At the r²SCAN level, Ni2As [P4/nmm] shows a mass density of 8.61 g/cm³, a cohesion energy of 4.27 eV atom⁻¹ and a N(EF) of 0.902 per eV per atom.
According to r²SCAN, HfIrBe [P6_3/mmc] has a mass density of 14.16 g/cm³, a ΔE vs. competing phases of 194 meV atom⁻¹, a cohesion energy of 6.45 eV atom⁻¹ and a N(EF) of 0.44 per eV per atom.
At the r²SCAN level, KCdAs [P4/nmm] shows a mass density of 4.54 g/cm³, a ΔE vs. competing phases of -102 meV atom⁻¹ and a cohesion energy of 2.16 eV atom⁻¹.
According to r²SCAN, ScPtAl [P-62m] has a mass density of 8.44 g/cm³, a ΔE vs. competing phases of 34 meV atom⁻¹, a cohesion energy of 5.63 eV atom⁻¹ and a N(EF) of 0.75 per eV per atom.
According to r²SCAN, CaNb2N2 [R-3m] has a mass density of 6.18 g/cm³, a ΔE vs. competing phases of 52 meV atom⁻¹, a cohesion energy of 6.03 eV atom⁻¹ and a N(EF) of 0.24 per eV per atom.
At the r2SCAN+U+rVV10 level, CoPO3F [Cmc21] shows a mass density of 3.84 g/cm³ and a ΔE vs. competing phases of 14 meV atom⁻¹.
According to r²SCAN, Cu3NiO4 [P-1] has a mass density of 6.69 g/cm³ and a cohesion energy of 4.27 eV atom⁻¹.
At the r2SCAN+D4 level, C2N2S2ClF3 [P-1] shows a mass density of 2.11 g/cm³ and a ΔE vs. competing phases of 210 meV atom⁻¹.
At the r²SCAN level, CePtSi2 [Cmcm] shows a mass density of 8.52 g/cm³, a ΔE vs. competing phases of -21 meV atom⁻¹, a cohesion energy of 5.82 eV atom⁻¹ and a N(EF) of 0.59 per eV per atom.
At the PBE level, double perovskite Cs2NaMoCl6 [Fm-3m] shows a mass density of 3.34 g/cm³, a ΔE vs. competing phases of 20 meV atom⁻¹ and a cohesion energy of 3.34 eV atom⁻¹.
At the r²SCAN level, CaRu2Si [R-3m] shows a mass density of 6.69 g/cm³, a cohesion energy of 5.18 eV atom⁻¹ and a N(EF) of 0.75 per eV per atom.
According to r2SCAN+U, Rb4Mn3Cl12 [Im-3m] has a mass density of 3.04 g/cm³, a ΔE vs. competing phases of 1 meV atom⁻¹ and a N(EF) of 0.11 per eV per atom.
According to r2SCAN+rVV10, Hf5Sn2Se12 [R-3m] has a mass density of 6.88 g/cm³, a ΔE vs. competing phases of 27 meV atom⁻¹ and a cohesion energy of 5.12 eV atom⁻¹.
According to r2SCAN+rVV10, HfBr3 [P6_3/mcm] has a mass density of 5.82 g/cm³.
According to r²SCAN, Cs2NaVO4 [P2_1/m] has a mass density of 4.33 g/cm³, a ΔE vs. competing phases of -32 meV atom⁻¹ and a cohesion energy of 4.69 eV atom⁻¹.
At the r²SCAN level, Na2ZnSi2O6 [Fdd2] shows a mass density of 3.12 g/cm³, a ΔE vs. competing phases of -3 meV atom⁻¹ and a cohesion energy of 5.27 eV atom⁻¹. Experimentally, it has a density of 3.1 g/cm³ (zinc chkalovite).
According to r2SCAN+D4, AgTaSe3 [Cmcm] has a mass density of 8.27 g/cm³, a ΔE vs. competing phases of 16 meV atom⁻¹ and a N(EF) of 0.03 per eV per atom.
According to r2SCAN+U, NiFe3O5F [Pna2_1] has a mass density of 5.05 g/cm³ and a ΔE vs. competing phases of 43 meV atom⁻¹.
According to r²SCAN, Li6Mn2O5 [C2] has a mass density of 3.10 g/cm³ and a cohesion energy of 4.26 eV atom⁻¹.
At the r²SCAN level, 4H-BaMnO3 shows a mass density of 6.31 g/cm³, a ΔE vs. competing phases of 13 meV atom⁻¹ and a cohesion energy of 5.36 eV atom⁻¹. Experiment gives BaMnO3 (β, hexagonal, P63/mmc) a density of 6.11 g/cm³ (X-ray density).
According to r²SCAN, CsTbCdSe3 [Cmcm] has a mass density of 5.52 g/cm³ and a ΔE vs. competing phases of -8 meV atom⁻¹. As measured, it has a density of 5.682 g/cm³ (orthorhombic, 153 K, X-ray density).
At the PBE level, CuFeF6 [P2/c] shows a mass density of 3.60 g/cm³, a ΔE vs. competing phases of -24 meV atom⁻¹, a cohesion energy of 3.73 eV atom⁻¹ and a N(EF) of 0.03 per eV per atom.
According to r²SCAN, LiTaS2 [R3m] has a mass density of 6.67 g/cm³, a ΔE vs. competing phases of 17 meV atom⁻¹ and a cohesion energy of 5.29 eV atom⁻¹.
According to r2SCAN+rVV10, DyB3O6 [P1] has a mass density of 4.43 g/cm³.